First-principles data

Task: estimate the DFT-r2SCAN result for a Cd2ZnS2Te(11-20) slab (P3m1, trigonal) (thickness t = 10.4 Å).
Answer: surface formation energy 0.2 J m⁻²

Q: What does DFT-HSE06 give for ordered WTe0.75Se2.25 (P1, triclinic) (remark: doubtful: it includes the strain energy of another functional's geometry)?
A: The energy of mixing ΔE_mix (reference states: WTe3 and WSe3, both in space group Cmcm) is 7.600 meV atom⁻¹.

Q: What does optB88-vdW give for a neutral Pd antisite on the Pt site in Ba8Pt2Pd3 (C2/m, monoclinic) (simulation box of 26 atoms)?
A: The electronic density of states near the Fermi level (within about 0.4 eV) is 0.515 states/eV per atom.

Task: estimate the DFT-HSE06 result for VCu3O6 (Cmc21, orthorhombic).
Answer: maximum local spin moment 0.767 μ_B

Task: estimate the DFT-HSE06 result for an AuCu2InSn4(11-20) slab (P-3m1, trigonal) (thickness t = 10.8 Å).
Answer: electronic density of states near the Fermi level (within about 0.2 eV) 0.353 states/eV per atom

Task: estimate the DFT-r2SCAN result for a neutral Si antisite on the Li site in Li2BaSiTe4 (I-42m, tetragonal) (simulation box of 32 atoms).
Answer: average nearest-neighbor outward relaxation at the defect site 0.008 Å and largest host-atom relaxation distance 0.196 Å

Q: What does DFT-PBEsol give for a W-for-Mg substitution in ilmenite-type MgGeO3 (substituted fraction x = 1/8) (remark: doubtful: the moment doesn't fit the electron count, so bands are partly filled on this k-mesh)?
A: The power reflection coefficient at 589 nm is 9.437 %, the real refractive index (589 nm) is 1.753, the extinction coefficient k at 589 nm is 0.405, the real refractive index (193 nm) is 2.228 and the extinction coefficient k at 193 nm is 0.664.

Q: What does DFT-r2SCAN give for V5MnFe4 (P4/mmm, tetragonal) (remark: doubtful)?
A: The elastic constant C13 is 48.14 GPa, the elastic constant C33 is 237.3 GPa, the elastic constant C44 is 101.5 GPa, the maximum local spin moment is 2.903 μ_B, the VRH Poisson's ratio is 0.158 and the polycrystalline longitudinal sound velocity is 5.970 km s⁻¹.

Task: estimate the DFT-r2SCAN result for SnHg3S4 (P-43m, cubic).
Answer: a 6.060 Å, volumetric mass density 6.333 g/cm3, mean NN distance 2.606 Å and average nearest-neighbor distance around Hg (CN = 4) 2.587 Å

Task: estimate the DFT-r2SCAN result for an Au-for-As substitution in luzonite Cu3AsS4 (substituted fraction x = 1/4).
Answer: electronic density of states near the Fermi level (within about 0.4 eV) 0.376 states/eV per atom

Q: What does DFT (LDA) give for a Ta-for-Ti substitution (site 3 of 5) in Ti5Pd2NiSi8 (Pm, monoclinic) (20% Ta-doped)?
A: The electronic density of states near the Fermi level (within about 0.4 eV) is 0.501 states/eV per atom.

Q: What does r²SCAN+D3(BJ) give for a sheet of BiSbTe3 (R3m, rhombohedral) (thickness of 2 layers) (remark: doubtful)?
A: The E_vac − E_CBM is 4.3 eV.

Task: estimate the DFT-HSE06 result for Cr3Pt2Au3 (Cmmm, orthorhombic) (remark: not the ground state).
Answer: magnetic moment 1.6 μB per atom

Task: estimate the r²SCAN+SOC result for an Y-for-Ti substitution in α2-Ti3Al (substituted fraction x = 1/18).
Answer: calculated electronic gap between occupied and empty levels 0.000 eV

Q: What does DFT (LDA) give for substitutional Zn in Nb (Im-3m, cubic) (substituted fraction x = 1/32)?
A: The electronic density of states near the Fermi level (within about 0.4 eV) is 1.346 states/eV per atom.

Q: What does DFT-HSE06 give for a Cl-for-C substitution in Ni6In2C (P4/mmm, tetragonal) (substituted fraction x = 1/4)?
A: The electronic density of states near the Fermi level (within about 0.4 eV) is 0.416 states/eV per atom.

Task: estimate the r²SCAN+SOC result for a Ti-for-Nb substitution in ScGeNbO6 (P42nm, tetragonal) (substituted fraction x = 1/4).
Answer: calculated largest spacing between adjacent energy levels near the Fermi level 2.542 eV and calculated electronic gap between occupied and empty levels 0.000 eV

Task: estimate the SOGGA result for BaLaAu4 (P6/mmm) (remark: doubtful: it includes the strain energy of another functional's geometry).
Answer: formation enthalpy -0.7 eV atom⁻¹

In the lab, bulk TeI (β, C2/m) shows a band gap of 0.78 eV (single crystal, thermal gap from conductivity, electrical conductivity vs temperature).
Q: What does DFT (LDA) give for a sheet of beta-TeI (C2/m, monoclinic) (1-layer-thick film)?
A: The calculated energy gap is 0.7 eV.

Task: estimate the PBEsol+DMFT result for a Cr3GaC(110) slab (Cmcm, orthorhombic) (thickness t = 5.4 Å).
Answer: long-time d-shell moment in the paramagnet (maximum over sites) 1.448 μ_B, instantaneous d-shell moment (maximum over sites) 2.484 μ_B and quasiparticle mass renormalization 2.126

Task: estimate the DFT-PBEsol result for Y2PdGa2 (C2/m, monoclinic).
Answer: formation enthalpy -0.8 eV atom⁻¹

Q: What does DFT-PBEsol give for TiMoAg3Al3 (Pmmm)?
A: The cell volume per atom is 16 Å3/atom.

Q: What does DFT-r2SCAN give for Au4Ag4GaSn (C2, monoclinic)?
A: The electronic density of states near the Fermi level (within about 0.4 eV) is 0.266 states/eV per atom and the energy of mixing ΔE_mix (reference states: Au2Ag2Ga and Au2Ag2Sn, both in space group C2/c) is 6.644 meV atom⁻¹.

Q: What does DFT-HSE06 give for an IrRh3(111) slab (Pm-3m, cubic) (thickness t = 8.8 Å) (remark: doubtful)?
A: The electronic density of states near the Fermi level (within about 0.2 eV) is 1.038 states/eV per atom.